We ran DFT-r2SCAN on trigonal Zr3HfC2Se2 (space group P3m1) and found that its spectral extent of optical hyperbolicity is 0.00 eV and its mean ε2 over 800–2500 nm (interband only, no Drude term) is 31.

We ran DFT-r2SCAN on monoclinic Zn11NiHf (space group C2/m) and found that its plasma frequency is 4.85 eV, its root mean square (RMS) electron velocity on the Fermi surface is 6.94 ×10⁵ m/s, its figure of merit ρ0λ is 15.3 ×10⁻¹⁶ Ω m², its minimum plasma energy ħω_p is 4.33 eV, its largest principal plasma frequency is 5.69 eV and its resistivity × MFP along the best axis is 11.7 ×10⁻¹⁶ Ω m².

We ran r²SCAN+rVV10 on triclinic C14H18N4O2 (space group P-1) and found that its average Bader charge of C is 0.29 e, its average Bader charge of H is 0.21 e, its average Bader charge of O is -1.29 e and its average Bader charge of N is -1.32 e.

We ran DFT-r2SCAN on triclinic VBa2O2F5 (space group P-1) and found that its average Bader charge of Ba is 1.73 e, its average Bader charge of V is 2.36 e, its average Bader charge of O is -0.94 e and its average Bader charge of F is -0.79 e.

When tetragonal CuRh2Sc3 (space group P4/mmm) is calculated with DFT-r2SCAN, the real dielectric function ε1(633 nm) is -5.7 and the imaginary permittivity ε″ at 633 nm is 9.4.

When orthorhombic Zn4YSr2Si4 (space group Immm) is calculated with DFT-r2SCAN, the interband ε2 at 0.5 eV is 16, the interband ε2 at 0.75 eV is 12, the interband ε2 at 1 eV is 14, the interband ε2 at 1.25 eV is 15, the interband ε2 at 1.5 eV is 12 and the interband ε2 at 2 eV is 14.

We ran r²SCAN shifted to the HSE06 gap on monoclinic RaTlNaO3 (space group C2/c) and found that its calculated absorption threshold measured from the band-gap energy is 0.29 eV, its photon energy at which the direct absorption coefficient reaches 10 μm⁻¹ is 3.37 eV, its α_direct at λ = 589 nm is 0.00 per μm and its η_max of an ideal 0.5 μm thick solar cell (direct transitions only) is 10.8 %.

When orthorhombic W5VTa6 (space group Immm) is calculated with DFT-r2SCAN, the average Bader charge of Ta is 0.60 e, the average Bader charge of V is 0.55 e and the average Bader charge of W is -0.83 e.

We ran r²SCAN+rVV10 on Y6BiAs3Se2 (space group C2/m) and found that its unscreened Drude ħω_p is 3.93 eV, its minimum unscreened plasma energy over polarizations is 3.72 eV, its lowest plasmon energy is 16.32 eV, its percentage of solar radiation absorbed by an opaque slab is 63 %, its VLT (10 nm film) is 55 % and its spectral extent of optical hyperbolicity is 0.00 eV.

We ran DFT-r2SCAN on orthorhombic Al3Sc4Si (space group Pmm2) and found that its reflectance at a wavelength of 450 nm is 44 %, its reflectance at a wavelength of 550 nm is 44 %, its reflectance at a wavelength of 633 nm is 48 % and its reflectance at a wavelength of 650 nm is 48 %.

When Nb3Sb2S6 (space group P63/mcm) is calculated with DFT-r2SCAN, the interband ε2 at 3 eV is 12 and the interband ε2 at 5 eV is 11.

We ran r²SCAN+rVV10 on rhombohedral Pt3NiSe8 (space group R-3m) (remark: metallic, and in good metals electrons carry most of the heat) and found that its K/μ is 2.08, its longitudinal speed of sound is 2.94 km/s, its vt is 1.59 km/s, its Debye-averaged speed of sound is 1.77 km/s, its characteristic Debye temperature Θ is 189 K and its minimum phonon thermal conductivity is 0.44 W/(m·K).